{"compound": "CH3CH2CH2C adsorbed on Ru/Si-terminated CsCl-type RuSi(110)", "method": "optB88-vdW//rev-vdW-DF2", "remark": "the same calculation in rev-vdW-DF2 missed its lab check", "ΔE_f [CH4(g)/H2(g) reference] [eV]": 3.02}
{"compound": "gaseous AcOEt", "system": "name: ethyl acetate", "method": "r2SCAN-D4//ωB97X-D3(BJ)", "adiabatic ionisation potential (AIP) [eV]": 9.58}